DFT results

Formula  Symmetry  System  Functional  Calculated band gap E_g [eV]
KTlSe3(110)  Cmc21, No. 36  6.0 Å thick  WC  1.6